compound & symmetry & case & method & remark & result \\
\hline
TiNbW2N4 & Pmm2 & neutral W vacancy (site 1 of 2), 32-atom cell & MS-PBEl & - & density of states within about 0.4 eV of the Fermi level 0.298 states/eV per atom \\
Ni2ZrGe2 & P4/nmm & - & TM & doubtful: it includes the strain energy of another functional's geometry & energy of formation -0.66 eV/atom \\
CuBSSe & I2$_1$2$_1$2$_1$, #24 & - & HSE06 & - & theoretical widest gap near the Fermi level 2.560 eV; theoretical gap between filled and empty levels 2.560 eV \\
Al$_{16}$Ir$_7$Ti$_6$ & Fm-3m, #225 & $\mathrm{Rh_{Ir}}$ center (site 2 of 2), 1-in-7 replacement & HISS & - & density of states within about 0.4 eV of the Fermi level 0.379 states/eV per atom \\
Al$_6$Ni$_2$AuPt$_3$Zr$_4$Hf$_2$ & Cm, #8 & - & HSE06 & - & theoretical band gap 0.00 eV \\
Zr$_4$Hf$_3$N$_7$ & R3, #146 & $\mathrm{P_{N}}$ center (site 2 of 3), 1-in-14 replacement & r²SCAN-L & doubtful: it includes the strain energy of another functional's geometry & substitution energy 3.20 eV \\
Pd$_3$BaGe & Imma, #74 & - & HISS & - & density of states within about 0.4 eV of the Fermi level 0.345 states/eV per atom \\
Ba2In3Bi2 & C2/m & (100) surface, 11.5 Å film & HSE12s & - & density of states within about 0.2 eV of the Fermi level 0.454 states/eV per atom \\